According to r²SCAN+rVV10 with HSE06 band edges, Fe incorporated on the B sublattice (Fe_B) in hexagonal boron nitride (remark: less sure for a partly filled d or f shell; the host's gap may be too narrow; this method missed its lab check) has a (+/0) donor level above the valence band of 1.27 eV, a donor ionization energy (+/0) of 4.24 eV, an acceptor ionization energy (0/-) of 3.80 eV, a (0/-) acceptor level below the conduction band of 1.72 eV, a (-/2-) double acceptor level above the valence band of 4.87 eV and a (-/2-) double acceptor level below the conduction band of 0.64 eV.
According to PBEsol on r²SCAN+rVV10 geometries, a free-standing (110) film of 2 cation layers cut from tetragonal (P42/nmc) Hf0.5Zr0.5O2 (indexed on a 3.6 × 3.6 × 5.2 Å cell, Hf and Zr in alternate planes, with 2 H2O taken up on each face per 26 Å² cell) (remark: the same calculation in r2SCAN+rVV10 missed its lab check) has a specific surface energy (mean of both faces, relative to the crystal and free H2O at 0 K) of -0.29 J/m².